With SevenNet-l3i5 (machine-learned potential), we obtain for tetragonal GaN3Sc2 (I4/mmm) (on the lattice of Sc2InN3) an elastic constant C44 of 121.5 GPa, a Poisson's ratio (Hill average) of 0.234, a longitudinal speed of sound in a polycrystal of 7.375 km/s, a transverse speed of sound in a polycrystal of 4.344 km/s and an elastic Debye temperature of 625.5 K.

Calculations on monoclinic Hf2Si4TiZr (Pm) (+4.5% biaxial strain in the (001) plane) with DFT-PBEsol yield a density of states within about 0.2 eV of the Fermi level of 0.299 states/eV per atom, an energy relative to the unstrained cell of 53.49 meV/atom and a mean in-plane stress, positive in tension of 10.96 GPa.

With LDA+SOC, we obtain for 2H-Te2W a lowest optical phonon at the zone centre (negative if imaginary) of 25.75 cm⁻¹.

With DFT-PBEsol, we obtain for tetragonal PbSiSn2 (P-4m2) (on the lattice of Sn2GeSi) a density of states within about 0.2 eV of the Fermi level of 0.083 states/eV per atom.